Formula	Symmetry	Functional	Result
cubic Ca₂ZnGa	No. 225	DFT-r2SCAN	incompressibility 40 GPa
tetragonal K₂Mg₅Pb₃	No. 139	DFT-r2SCAN	avg. Im ε_inter for λ from 800 to 2500 nm 11
orthorhombic Mg₂AgIn	No. 25	DFT-r2SCAN	formation energy from the elements -0.15 eV per atom
C7H12N12O4S	P-1	r2SCAN+rVV10	average Bader volume of C 8.0 Å³; average Bader volume of H 4.1 Å³; average Bader volume of O 16.7 Å³; average Bader volume of N 12.5 Å³; average Bader volume of S 16.4 Å³
monoclinic TiZn₁₃	No. 12	DFT-r2SCAN	optical absorption per unit volume of a small spherical particle in water between 400 and 700 nm 9.6 μm²/μm³; optical absorption per unit volume of a small spherical particle in water between 700 and 1350 nm 3.1 μm²/μm³
hexagonal Ni₇Ge₄	No. 187	DFT-r2SCAN	density of states at the Fermi level 0.63 per eV per atom
monoclinic CsGaTe₂	No. 15	r2SCAN+rVV10	calculated direct gap E_g^dir 1.82 eV; calculated band gap including spin-orbit coupling 1.69 eV
HfTaGa	Ima2	DFT-r2SCAN	absorptive part of the interband relative permittivity at 3 eV 16; absorptive part of the interband relative permittivity at 5 eV 8.7